First-principles data

| Crystal | System | Functional | Cell volume per cation [Å^3] | Average in-plane stress (positive = tensile, negative = compressive) [GPa] |
|---|---|---|---|---|
| HfO2 (Pca2₁) doped with Ti at 12.5% of the cation sublattice | Hf28Ti4O64 SQS supercell, one configuration, matched to the polar phase's (001) plane at -2% biaxial strain, own lowest-energy orientation | r2SCAN+rVV10 | 32.58 | -0.2 |